Computed values

1. Fe/Os(0001) (single adatom): r²SCAN+rVV10 (remark: this method missed its lab check on barriers) activation energy for adatom hopping along the easiest direction 0.290 eV
2. gaseous Te(OiPr)2, name: diisopropoxotellurium: ωB97X-D3(BJ) center–ligand internuclear distance R(Te–O) 1.936 Å, O–Te–O angle 101 deg
3. β-silicon nitride, Hf dopant on a Si site next to Si on the N site (HfSi–SiN), charge 0, spin 1/2, on the N site with 3 Si at a mean 1.74 Å, about C1 symmetry, nucleus: Hf with 4 N at 2.02 to 2.83 Å, part of the defect, 2.68 Å from the atom with the most spin: r²SCAN on HSE06 geometries (remark: the isotropic part lacks core polarization) isotropic component of the ¹⁷⁷Hf hyperfine tensor 12.4 MHz, axial part (A∥ − A_iso)/2 of the ¹⁷⁷Hf hyperfine tensor 11.9 MHz
4. amorphous In-Ga-Zn oxide (In:Ga:Zn = 2:3:1), O atom (bonded to 2 Ga and 1 Zn; to 2 Ga and 2 Zn without the defect; 1.77 Å from the defect) at an O vacancy (charge 0; the missing O was bonded to 2 Ga and 1 Zn; nearest metals Ga at 0.9 Å, Ga at 2.0 Å, Zn at 2.2 Å, Zn at 2.9 Å and Ga at 3.2 Å): HSE06 on r²SCAN geometries (remark: such values missed their lab check; a learned potential made the glass; includes a lasting rearrangement of the glass; the sign means little, as η is near 1) ¹⁷O quadrupolar coupling constant C_Q 3.79 MHz
5. O diffusion along the Σ13 (320)[001] symmetric tilt grain boundary in fcc Cu: r2SCAN (remark: this method missed its lab check) ΔE_seg (reference: most stable solute site in bulk Cu, negative = segregation favored) -1.14 eV
6. wurtzite Zn0.67Mg0.33O with La on 4.17% of the cation sites and compensating vacancies on 2.08% of the cation sites, stress-free, one quasi-random Zn29Mg16La2O48 cell: HSE06 (remark: not checked against measurements) longitudinal sound velocity v33^D 6.42 km/s
7. substitutional Zn on an Hf site near the amorphous HfO2/amorphous In3GaZn2O8 interface, at a depth of 5.4 Å in amorphous HfO2 from interface 1, 6-fold coordinated by O: TASK (remark: one site in one model; a metastable level in HSE06; involves a charge at which the stack's own anions bond to each other; the same calculation in HSE06 missed its lab check) (0/-1) charge transition level above the VBM of amorphous In3GaZn2O8 0.44 eV
8. ordered Mg0.75Cd0.25Te in P-43m, cubic, Sn dopant on a Te site (SnTe), ordered alloy: DD-RSH-CAM (remark: a further charge may be stable) upper limit of the stable charge-state range 4 e, minimum stable charge state -2 e